DFT results

Formula & Symmetry & Case & Functional & Remark & Calculated band gap [eV] \\
\hline
ZnSnBi$_{2}$ & I$\bar{4}$2d & (110) face, 9.1 Å thin film & r2SCAN & doubtful: the gap is so narrow that the bands may be crossed or inverted & 0.04 \\